DFT-HSE06 gives a neutral Cs vacancy (3-fold site) in Cs2AuCdO (P-1) (30-atom cell) a density of states within about 0.4 eV of the Fermi level of 0.119 states/eV per atom.
Experiment gives undoped CuAlTe2 (I-42d) a band gap of 2.06 eV. GAM gives Rh substituting for Al in CuAlTe2 (I-42d) (1 in 8) a calculated widest gap near the Fermi level of 0.449 eV and a calculated gap between filled and empty levels of 0.000 eV.
MVS gives Zn2HgCdMg2Te6 (C2, no. 5) a hole mass (harmonic mean over directions) of 0.391 m_e.
DFT-PBEsol predicts that a (110)-oriented TiSc4N5 surface (I4/mmm, no. 139) (4.4 Å thick film) has a surface energy of 1.38 J/m2.
DFT-HSE06 predicts that In substituting for Sc in ScS (P63/mmc) (1 in 16) has a substitution energy of 4.28 eV.
DFT-HSE06 gives Zr13Re2Te12 (I4) (middle pair) a density of states within about 0.4 eV of the Fermi level of 0.420 states/eV per atom.
DFT-HSE06 gives a neutral scandium-on-gallium antisite (next to 5 Fe, 5 Ga and 2 Sc) in Ga7Fe5Sc (Cm, no. 8) (supercell of 26 atoms) a density of states within about 0.4 eV of the Fermi level of 0.306 states/eV per atom, a spin polarisation near the Fermi level of -17.60 %, a net spin moment of the cell of 24.28 μB and a largest spin moment on one atom of 2.968 μB.
DFT-PBEsol gives a film, in (001) orientation, of In2NiCa (approximately 8 Å thick, with Sn on the outermost In sites) a density of states within about 0.2 eV of the Fermi level of 0.687 states/eV per atom.
DFT-r2SCAN predicts that a (001)-oriented In2IrO6 surface (P4_2/mnm, no. 136) (4.9 Å thick film) has a mean distance to the nearest neighbour of 1.963 Å, a distance between the film's outermost nuclei of 2.964 Å and a shortest distance between two atoms of 1.902 Å.
r2SCAN+D3(BJ) predicts that a (100)-oriented ZnScMg2 surface (I4/mmm, no. 139) (11.3 Å thick film) (remark: doubtful) has a density of states within about 0.2 eV of the Fermi level of 0.717 states/eV per atom.
DFT-HSE06 gives a (110)-oriented ordered Rb0.5K0.5Cl surface (Fm-3m, no. 225) (10.8 Å thick film) a calculated smallest direct gap of 5.408 eV.
DFT (LDA) predicts that As substituting for Te (site 1 of 4) in InAl3Te4 (P63mc) (1 in 24) (remark: doubtful: it includes the strain energy of another functional's geometry) has a substitution energy of 0.81 eV.
DFT-r2SCAN gives a neutral yttrium monovacancy (18-fold site) in Ga2Co3Y (P6/mmm, no. 191) (supercell of 36 atoms) a density of states within about 0.4 eV of the Fermi level of 0.672 states/eV per atom, a spin polarisation near the Fermi level of -37.76 % and a largest spin moment on one atom of 1.756 μB.
DFT-HSE06 predicts that a (11-20)-oriented ScKO2 surface (P6_3/mmc, no. 194) (4.8 Å thick film) has an ionization potential of 4.16 eV.
MACE-MPA-0 (machine-learned potential) predicts that Sc2Ir3In2 (Cm) has a volume of 18.8 Å³/atom.
DFT-HSE06 gives a silicon-on-bismuth substitution (3-fold site) in laitakarite (Bi4Se3) (1/16 substitution) a calculated gap between filled and empty levels of 0.000 eV.